Q: What does transition-state theory on rev-vdW-DF2//r²SCAN+rVV10 (no better than guessing on published processes) give for the initial uptake of bis(ethylcyclopentadienyl)ruthenium after the inhibitor benzaldehyde (100 Pa; a full layer wherever it stays) on bare Ru(0001) vs. methylated amorphous SiO$_{2}$ standing in for SiOCH, σ(Si-CH$_{3}$) = 2.8 nm⁻², σ(OH) = 1.4 nm⁻² (precursor pressure at the surface 10 Pa) (remark: this method missed its lab check on sticking probabilities; first steps on ideal surfaces, not a film's selectivity; one patch of a glass that a learned potential made; the slab may have a lower form; this approach missed its lab check on selectivity; uptake on Ru(0001) is rough; uptake on SiOCH is rough)?
A: The orders of magnitude by which uptake on Ru(0001) is faster than on SiOCH at 250 °C is 2.3 and the orders of magnitude by which uptake on Ru(0001) is faster than on SiOCH at 350 °C is 1.2.